First-principles data

Within r²SCAN, As substituting for Pd in pyrite-type PdN2 (space group Pa-3) (1 in 16) is found to have a calculated electronic gap between occupied and empty levels of 0.000 eV.
Within PBEsol, the (101̄0) facet of Ga₃AuLa₃Ge₂ (space group #189) (6.3 Å slab) is found to have a calculated VBM–CBM gap of 0.00 eV.
Within WC, the (100) surface of Ag7In3 (space group C2/m) (21.9 Å film) is found to have a N(E) within ~0.2 eV of EF of 0.308 states/eV per atom.
The (112̄0) facet of Zn₄S₃Te (space group #160) (9.8 Å slab) was studied in Stillinger-Weber (force field), where its surface energy per unit area equals 0.91 J/m2.
Within BEEF-vdW, a neutral missing N atom (next to 2 Cr and 4 Ti) in CrTi₄CN₄ (space group #12) (supercell size: 30 atoms, reference: pure elements) (remark: not the ground state; doubtful: it includes the strain energy of another functional's geometry) is found to have a formation energy of 1.81 eV.
A (110) surface slab of Al₃Sc₂La (slab thickness of about 12 Å, indexed in the ordered cell, Al atoms nearest the surface replaced with Zn) was studied in HSE06, where its calculated VBM–CBM gap equals 0.00 eV.
A Fe atom occupying a Si lattice site in SiO₂ (space group #122) (25% Fe doping) was studied in WC (remark: doubtful: the cells may differ in a second way, such as a distortion that only some of them made, so their differences needn't come from the stated change), where its largest atomic spin magnetic moment equals 3.132 μ_B.
The (112̄0) facet of Ni₂Co₃Fe (space group #156) (7.4 Å slab) was studied in HSE06, where its E_vac − EF equals 4.17 eV.